[r2SCAN] Zn3PBrI2 [Pm], neutral I vacancy (3-fold site), 28-atom cell, from the pure elements: formation energy = 3.20 eV
[HSE06] LiBC4N4 [P-43m], Ga substituting for B, 1 in 4: calculated widest gap near the Fermi level = 7.879 eV, calculated gap between filled and empty levels = 7.879 eV
[HSE06] RuSbAs [P21/c], (100) surface, 10.8 Å film: work function = 4.62 eV
[HSE06] (1 0 0) tetragonal Cs2NiBr5 surface [I4mm], film thickness 11.3 Å: calculated band gap = 0.93 eV
[r2SCAN] tetragonal SrAg6As2 [P4/mmm]: lattice constant a = 4.286 Å, lattice constant c = 9.826 Å
[mBEEF] tetragonal Ta4PdIr11 [P4/mmm], dopant pair: middle (remark: doubtful: it includes the strain energy of another functional's geometry): interaction energy of the pair (negative for attraction) = 0.095 eV
[PET-MAD-S 1.6 (machine-learned potential)] monoclinic Ge3Si4C3 [Cm]: bulk modulus = 133 GPa
[r2SCAN] orthorhombic Ba2CuGa3Ge4 [C222], Si(Ga) (4-fold site), site fraction 1/9 (remark: doubtful: the k-mesh, or the interpolation on it, may be too coarse): lattice constant a = 6.569 Å, lattice constant b = 6.617 Å
[DD-RSH-CAM+SOC] monoclinic Ba2SiTe4 [P21/m], Sr(Ba) (site 2 of 2), site fraction 1/8: calculated widest gap near the Fermi level = 1.889 eV, calculated gap between filled and empty levels = 1.889 eV
[rVV10] monoclinic titanium triselenide (TiSe3) [P21/m], P(Se) (site 3 of 3), site fraction 1/24: substitution energy = 1.43 eV
[HISS] Sc3Si5 [P31m], neutral H interstitial, 24-atom cell: density of states within about 0.4 eV of the Fermi level = 0.219 states/eV per atom
[HSE06] (1 0 0) tetragonal MgNi2Si2 surface [I4/mmm], film thickness 11.4 Å (remark: doubtful: it includes the strain energy of another functional's geometry): surface energy = 1.38 J/m2
[r²SCAN+D3(BJ)-ATM] La6IrO12 [R-3], neutral O vacancy (next to 4 La), 38-atom cell, from the pure elements: formation energy = 2.75 eV
[HSE06] orthorhombic Be2Cu4Sn2PS7 [Imm2], two dopants in close proximity (remark: doubtful: it includes the strain energy of another functional's geometry): interaction energy of the pair (negative for attraction) = 0.169 eV
[MACE-MPA-0 (machine-learned potential)] Pt2Cu3 [C2/m], Zn substituting for Pt, 1 in 12: substitution energy = -0.60 eV
[PBEsol] (10-11) hexagonal BaFe2H6 surface [P6/mmm], film thickness 9.2 Å: surface energy = 0.77 J/m2
[TASK] Ca2Pd3Sb [P63/mmc], (10-10) surface, 4.8 Å film: work function = 2.59 eV
[PBEsol] Sc4HfRu [P4/mmm], W substituting for Sc (13-fold site), 1 in 16: density of states within about 0.4 eV of the Fermi level = 1.104 states/eV per atom
[LDA] tetragonal CsLiCdSe2 [I-4m2]: hole mass (harmonic mean over directions) = 0.474 m_e
[rVV10] triclinic Ir2IBr5 [P1]: mean electron effective mass = 0.88 m_e
[BEEF-vdW] Y3Si, thin (010)-oriented layer, ~14 Å thick: work function = 3.10 eV
[r²SCAN+rVV10] (1 0 1) tetragonal BaY2O2 surface [I4/mmm], film thickness 7.7 Å: density of states within about 0.2 eV of the Fermi level = 0.493 states/eV per atom
[PBEsol] U2CoPtSn [Pmc21]: mean distance from Pt to its 9 nearest neighbours = 2.890 Å
[PBEsol] tetragonal VCo8 [I4/mmm] (remark: doubtful): formation energy = -0.04 eV/atom